{"formula": "Al2AsP", "sg": "P-4m2, tetragonal", "case": "periodic 4/4 multilayer", "xc": "MACE-MPA-0 (machine-learned potential)", "mean atomic volume [Å^3/atom]": 22.0}
{"formula": "PtPdSi2", "sg": "Pmc21, orthorhombic", "xc": "SCAN", "remark": "doubtful: it includes the strain energy of another functional's geometry", "E_f [eV atom⁻¹]": -0.69}
{"formula": "V4C2AsP", "sg": "P-3m1, trigonal", "case": "periodic 2/2 multilayer", "xc": "DFT (PBEsol)", "E_f [eV atom⁻¹]": -0.71}
{"formula": "WO2", "case": "nanosheet", "xc": "DFT-LDA", "ionization energy [eV]": 6.72}
{"formula": "PdPtNi2Zn4", "sg": "Pmmm, orthorhombic", "case": "periodic 2/2 multilayer", "xc": "DFT (PBE)", "E_f [eV atom⁻¹]": -0.39}
{"formula": "HfTiBC", "sg": "Pmc21", "case": "1 + 1 superlattice", "xc": "PET-MAD-S 1.6 (machine-learned potential)", "mean atomic volume [Å^3/atom]": 11.0}
{"formula": "VWGe2Si2", "sg": "Cmmm, orthorhombic", "xc": "PET-OMat-S (machine-learned potential)", "E_f [eV atom⁻¹]": -0.18}
{"formula": "Ti2Nb2Si3Pd", "sg": "Pmmm", "xc": "optB86b-vdW", "remark": "doubtful: it includes the strain energy of another functional's geometry", "E_f [eV atom⁻¹]": -0.48}